First-principles data

[r2SCAN+U] AgMnV2O7 in C2: width of the fully spin-polarized energy window below the VBM = 0.07 eV, spin splitting between the conduction band edges = 1.12 eV
[r2SCAN+rVV10] SrLaAgSeS2 in Cmcm: normalized first moment of the occupied Se 4p projected density of states about the VBM = -2.09 eV, S 3p electron count per atom (filled states) = 5.0, normalized first moment of the occupied S 3p projected density of states about the VBM = -1.85 eV